HSE06 run on oxygen vacancy with incorporated hydrogen near the interface between amorphous ZrO2 and the amorphous Al2O3 beneath it, 0.9 Å into the amorphous Al2O3 from interface 1 (remark: one site in one model; shallow levels aren't counted; the passivant doesn't stay bonded at the defect; a nearby site is lower; a lower state of another sort isn't counted; includes a wider rearrangement of the stack; its depth differs with its charge) finished: energetically favored charge state with the Fermi level at the top of the valence band of amorphous ZrO2 = 3 e, q(EF = E_CBM), a-ZrO2 = 0.00 e